r²SCAN predicts that SrSc2O2 (I4/mmm, tetragonal) has an E_f of -2.46 eV per atom.
r2SCAN+U gives MgMn2MoO6 (R-3, rhombohedral) an atomic volume of 11.0 A^3/atom.
r2SCAN+U gives SrNi3O6 (C2/m) a magnetic moment of 0.00 μB/atom.
r²SCAN gives Mo7Si3 (Fmmm) an atomic volume of 14.7 A^3/atom.
r²SCAN predicts that CaTcN2 (I-42d, tetragonal) has a mass per unit volume of 5.07 g cm⁻³, an energy above the lowest-energy combination of other phases of 198 meV/atom, an energy of cohesion of 5.02 eV per atom and a D(E_F) of 0.37 per eV per atom.
r²SCAN gives Ga2NbO5 (P21/m, monoclinic) (remark: the magnetic order is undecided) a magnetic moment of 0.12 μB/atom.
r²SCAN gives the MnCuP(0001) surface (R-3m, rhombohedral) a valence band maximum below the vacuum level of 4.41 eV.
r2SCAN+U gives Cu3O2(BO3) (P21/c) an atomic volume of 10.0 A^3/atom.
r2SCAN+U gives NiIn3O6 (P-1, triclinic) an E_f of -1.63 eV per atom.
r²SCAN gives Mn5FeIr3 (Cmcm, orthorhombic) a rigidity modulus of 102 GPa and an elastic modulus of 253 GPa.
r2SCAN+U gives Ti2NbO5 (Pca21, orthorhombic) an E_f of -3.03 eV per atom.
r²SCAN gives ZrNbSi2 (P21/m, monoclinic) an E_f of -0.77 eV per atom.
r2SCAN+rVV10 gives Hf3MoAs6 (Pmc21, orthorhombic) a mass per unit volume of 9.77 g cm⁻³, an energy above the lowest-energy combination of other phases of 63 meV/atom, an energy of cohesion of 5.21 eV per atom and a D(E_F) of 0.25 per eV per atom.
r²SCAN predicts that Sc2Ga3N5 (Pmn21) has an E_f of -1.15 eV per atom.
r2SCAN+DMFT at 600 K predicts that MnAl8B18 (R-3m, rhombohedral) (double counting: following, bands: r2scan, kelvin: 600) has a DMFT magnetic-ion character of the band-edge states (lesser of the two edge values, 0 if there is no gap or a broad band defines it) of 0.00 %.
r²SCAN gives CaFe4Al6Si2 (Immm, orthorhombic) a magnetic moment of 0.00 μB/atom.